We ran r2SCAN on HSE06 geometries on a Zr-on-Hf substitution adjacent to an O vacancy in monoclinic hafnium oxide (charge -1, spin 1/2, on the O site with 4 Hf at a mean 2.20 Å, about C1 symmetry, nucleus: Hf with 6 O at 2.08 to 2.21 Å, 3.27 Å from the atom with the most spin) (remark: hardly checked against measurements for such a metal; the orbital term is left out, and may be large; the isotropic part lacks core polarization) and found that its isotropic hyperfine coupling constant of ¹⁷⁷Hf is -24.7 MHz and its dipolar ¹⁷⁷Hf hyperfine coupling constant T (A∥ = a_iso + 2T) is 5.38 MHz.